Calculated properties

Task: estimate the r2SCAN+rVV10 result for BaSrZnP₂ in Cmc2₁, no. 36.
Answer: percent change in lattice parameter a per 1% change in volume 0.22, relative change in lattice constant b (%) for a volume expansion of 1% 0.20 and linear strain along c (%) per 1% increase in volume 0.58

Q: What does r2SCAN+rVV10 give for Ge₃As₂Se₆ in R3̄m, no. 166?
A: The percent change in lattice parameter a per 1% change in volume is 0.19 and the linear strain along c (%) per 1% increase in volume is 0.61.

Q: What does r2SCAN+U give for CaVO₂ in R3̄m, no. 166?
A: The percent change in lattice parameter a per 1% change in volume is 0.33 and the linear strain along c (%) per 1% increase in volume is 0.35.

Task: estimate the r2SCAN meta-GGA result for TlNdMo2O8 in P4/nnc.
Answer: percent change in lattice parameter a per 1% change in volume 0.43 and linear strain along c (%) per 1% increase in volume 0.14

Task: estimate the r2SCAN meta-GGA result for alpha-silver antimony disulfide in C2/c, no. 15.
Answer: percent change in lattice parameter a per 1% change in volume 0.08, relative change in lattice constant b (%) for a volume expansion of 1% 0.72 and linear strain along c (%) per 1% increase in volume 0.15

Task: estimate the r2SCAN+rVV10 result for tellurium(IV) fluoride (TeF₄) in P2₁2₁2₁, no. 19.
Answer: percent change in lattice parameter a per 1% change in volume 0.56, relative change in lattice constant b (%) for a volume expansion of 1% 0.04 and linear strain along c (%) per 1% increase in volume 0.39

Q: What does r2SCAN meta-GGA give for Sr₃Ga₃Ge₂NbO₁₄ in P321, no. 150?
A: The percent change in lattice parameter a per 1% change in volume is 0.39 and the linear strain along c (%) per 1% increase in volume is 0.22.

Task: estimate the r2SCAN+U result for CaCo(CO3)2 in R-3.
Answer: percent change in lattice parameter a per 1% change in volume 0.19 and linear strain along c (%) per 1% increase in volume 0.62

Q: What does r2SCAN meta-GGA give for ZnMoN₂ in P6₃mc, no. 186?
A: The percent change in lattice parameter a per 1% change in volume is 0.37 and the linear strain along c (%) per 1% increase in volume is 0.25.

Q: What does r2SCAN+U give for orthorhombic perovskite scandium chromite?
A: The percent change in lattice parameter a per 1% change in volume is 0.18, the relative change in lattice constant b (%) for a volume expansion of 1% is 0.48 and the linear strain along c (%) per 1% increase in volume is 0.33.

Q: What does r2SCAN meta-GGA give for Sr3VO6 in Cmc21?
A: The percent change in lattice parameter a per 1% change in volume is 0.33, the relative change in lattice constant b (%) for a volume expansion of 1% is 0.50 and the linear strain along c (%) per 1% increase in volume is 0.17.

Q: What does r2SCAN+U give for Cs₂KNiF₆ in I4/mmm, no. 139?
A: The percent change in lattice parameter a per 1% change in volume is 0.32 and the linear strain along c (%) per 1% increase in volume is 0.35.

Task: estimate the r2SCAN meta-GGA result for LaFeSi in P4/nmm, no. 129.
Answer: percent change in lattice parameter a per 1% change in volume 0.23 and linear strain along c (%) per 1% increase in volume 0.54

Task: estimate the r2SCAN meta-GGA result for ordered NiGe₀.₂₅Si₀.₇₅ in P2₁/m, no. 11.
Answer: percent change in lattice parameter a per 1% change in volume 0.28, relative change in lattice constant b (%) for a volume expansion of 1% 0.27 and linear strain along c (%) per 1% increase in volume 0.44

Task: estimate the r2SCAN meta-GGA result for NdGa₂Al₂ in I4/mmm, no. 139.
Answer: percent change in lattice parameter a per 1% change in volume 0.34 and linear strain along c (%) per 1% increase in volume 0.32

Q: What does r2SCAN meta-GGA give for strontium tellurate (SrTeO₄) in Pbcn, no. 60?
A: The percent change in lattice parameter a per 1% change in volume is 0.50, the relative change in lattice constant b (%) for a volume expansion of 1% is 0.25 and the linear strain along c (%) per 1% increase in volume is 0.25.